DFT results

Crystal & Symmetry & Case & Theory & Remark & Result \\
\hline
ordered Zr$_{0.5}$Ti$_{0.5}$TaSi$_{4}$ & Amm2 & neutral Si-on-Ta antisite, relative to the pure elements, supercell of 36 atoms & HSE & doubtful: it includes the strain energy of another functional's geometry & E$_{f}$ 3.14 eV \\
Y$_{2}$IrSi$_{2}$ & P4/mbm & - & SevenNet-0 (machine-learned potential) & doubtful: the cell is unstable against strain in DFT & bulk modulus K 138 GPa \\
Rb$_{2}$SrSnTe$_{4}$ (100) & I$\bar{4}$2m & 13.0 Å thick & PET-OMat-S (machine-learned potential) & - & surface formation energy 0.13 J m⁻² \\
CaMgAu$_{2}$ & P4/mmm & - & HSEsol & - & near-Fermi-level density of states (DOS, window half-width ≈ 0.4 eV) 0.343 states/eV per atom \\
V$_{3}$GaC (110) & Cmcm & 5.7 Å thick & r²SCAN+SOC & doubtful: it includes the strain energy of another functional's geometry & surface formation energy 2.88 J m⁻² \\
CaMo$_{2}$Ge$_{2}$C & P4/mmm & substitutional N impurity at the C site, 1 out of 4 & GGA-PBEsol & - & near-Fermi-level density of states (DOS, window half-width ≈ 0.4 eV) 0.508 states/eV per atom \\
Sc$_{4}$In$_{2}$AlN$_{7}$ & C2/m & neutral N-site vacancy (next to 2 Al, 2 In and 2 Sc), relative to the pure elements, supercell of 42 atoms & r²SCAN+D3(BJ)-ATM & - & E$_{f}$ 2.98 eV \\
In5P3S3 & Pm & Zn substituting for In (next to 1 P and 3 S), 1 in 15 & r²SCANh & - & calculated highest occupied to lowest unoccupied eigenvalue gap 1.146 eV; net μ$_{spin}$ per cell 1 μB; maximum spin magnetic moment on a single atom 0.372 μB \\